Simulation summary

compound  space group  case  method  result
Ti₅MoCo₄  P4/mmm  -1.5% biaxial strain in the (110) plane  MACE-MPA-0 (machine-learned potential)  strain energy per atom 4.162 meV atom⁻¹; average in-plane stress (σ_xx + σ_yy)/2 (tensile > 0) -3.347 GPa
BePb₄SSe₄  R3m  -  DFT-r2SCAN  mean atomic volume 32.3 Å³/atom